PBEsol run on Nb5Te4 (I4/m), Er_Nb defect (12-fold site), 20% Er finished: unit-cell edge length a = 10.57 Å, c lattice constant = 3.578 Å, average bond length at the dopant site (12 nearest neighbors) = 3.125 Å, per-atom volume change ΔV/V0 = 4.340 %
r2SCAN run on D03-ordered triiron aluminide finished: unit-cell edge length a = 5.788 Å; vs experiment: a = 5.78 Å (DO3, quoted for 25-35 at.% Al)
r2SCAN run on Pt6Ni5P (Immm), Pd substituting for Ni (site 3 of 3), 10% Pd finished: unit-cell edge length a = 3.978 Å, lattice constant b = 7.035 Å, c lattice constant = 11.53 Å, average bond length at the dopant site (12 nearest neighbors) = 2.739 Å, per-atom volume change ΔV/V0 = 1.851 %
r2SCAN run on RhAl3 (P63/mmc), Si_Al defect (3-fold site), 1 in 24 finished: unit-cell edge length a = 4.246 Å, c lattice constant = 7.742 Å, average bond length at the dopant site (3 nearest neighbors) = 2.404 Å, per-atom volume change ΔV/V0 = -0.443 %
r2SCAN run on La2AuZn4Al3 (P-4m2), Si_Al defect (5-fold site), 1 in 12 finished: unit-cell edge length a = 4.330 Å, c lattice constant = 10.65 Å, average bond length at the dopant site (5 nearest neighbors) = 2.521 Å, per-atom volume change ΔV/V0 = -0.521 %
r2SCAN run on VMnCoSi (F-43m) (remark: doubtful) finished: unit-cell edge length a = 5.624 Å
r2SCAN run on Ge3Si (P3), Sb_Si defect (site 1 of 3), 16.7% Sb finished: unit-cell edge length a = 6.933 Å, c lattice constant = 6.549 Å, average bond length at the dopant site (4 nearest neighbors) = 2.625 Å, per-atom volume change ΔV/V0 = 3.082 %
r2SCAN+D3(BJ) run on Hf4S3Se4Te (P3m1) finished: unit-cell edge length a = 3.726 Å, c lattice constant = 24.70 Å